With r2SCAN, we obtain for InLiTe2 in #164 a volume of 27.4 Å³/atom.

With HSE06, we obtain for Y6TeS12 in #148 a mean electron effective mass of 0.38 m_e.

With PBEsol, we obtain for NbWB2 in Amm2 a density of states within about 0.2 eV of the Fermi level of 0.367 states/eV per atom, a mean Fermi velocity of 5.939 10⁵ m/s, a Drude plasma energy (mean over directions) of 6.186 eV and a resistivity times mean free path, ρλ (mean over directions) of 8.960 10⁻¹⁶ Ω m².

Calculations on ZrYTe in #129 with PBEsol (remark: without LO-TO splitting) yield a highest zone-center phonon frequency of 248 cm-1.